Within DFT (LDA), HfTi2C (100) (Cmmm) (6.9 Å film) is found to have a WF of 4.28 eV.

Within DFT (r2SCAN), Hg replacing Cu in Cu2ZnGeTe4 (I-42m) (1 in 8) is found to have a ΔE_sub of 0.55 eV.

Within DFT (PBEsol), a neutral vanadium vacancy in SrBiVO5 (P-1) (32-atom cell) is found to have a cell spin magnetic moment of 1 μB and a highest spin magnetic moment among all atomic sites of 0.294 μB.

Within r2SCAN+D3(BJ), a 2D sheet of NbWS3Se (Pm) (2 layers) (remark: doubtful) is found to have a WF of 5.77 eV.

Within SG4, MgIrO4 (001) (P2_1/c) (7.5 Å film) is found to have a N(E) within ~0.2 eV of EF of 0.738 states/eV per atom.

Within HISS, the (100) surface of RaBe2P2 (I4/mmm) (11.3 Å film) (remark: doubtful: it includes the strain energy of another functional's geometry) is found to have a surface energy per unit area of 0.80 J m-2.

The (110) surface of NaAlSe2 (I-42d) (7.0 Å film) was studied in rev-vdW-DF2, where its E_vac − E_CBM equals 3.10 eV.

Within hybrid DFT (HSE06), MnSbS2Cl (010) (Pnma) (7.5 Å film) (remark: not the ground state) is found to have an E_vac − E_CBM of 3.64 eV.

Within r2SCAN+rVV10, Sr2MnO3F (P4/nmm) (remark: not the ground state; doubtful: it includes the strain energy of another functional's geometry) is found to have an E_form of -3.08 eV per atom.

Within r2SCAN+rVV10+SOC, La4AsTe3 (I4/mmm) is found to have a N(E) within ~0.4 eV of EF of 0.554 states/eV per atom.

A neutral Ca-on-Si antisite in CaCu6Si2 (P4/mmm) (36-atom cell) was studied in hybrid DFT (HSE06), where its N(E) within ~0.4 eV of EF equals 0.264 states/eV per atom.

Within DFT (PBEsol), Lu substituting for Gd in GdTaO4 (P2/c) (1 in 4) is found to have a lattice constant a of 5.122 Å, a lattice constant b of 5.449 Å, a lattice constant c of 5.305 Å, an average distance from the dopant site to its 8 nearest neighbors of 2.341 Å and a change in cell volume per atom of -1.418 %.

Within PET-OMat-S (machine-learned potential), Mo4Cr (I4/m) is found to have a Hill shear modulus of 103.6 GPa, an isotropic Young's modulus in the Voigt–Reuss–Hill (VRH) scheme of 271.7 GPa, a single-crystal elastic constant C11 of 389.4 GPa, a single-crystal elastic constant C12 of 183.3 GPa, a single-crystal elastic constant C13 of 147.9 GPa and a single-crystal elastic constant C33 of 421.0 GPa.

Within DFT (r2SCAN), KNaC2 (010) (Pnma) (13.6 Å film) is found to have an ionization potential of 4.86 eV.

Mo replacing Ga in SC16 gallium arsenide (1 in 16) was studied in LAK, where its cell spin magnetic moment equals 2.926 μB and its highest spin magnetic moment among all atomic sites equals 2.318 μB.

Cu replacing W in tetragonal strontium tungstate (1 in 8) was studied in hybrid DFT (HSE06), where its lattice constant a equals 5.460 Å, its lattice constant c equals 12.07 Å, its average distance from the dopant site to its 4 nearest neighbors equals 1.873 Å and its change in cell volume per atom equals 1.122 %.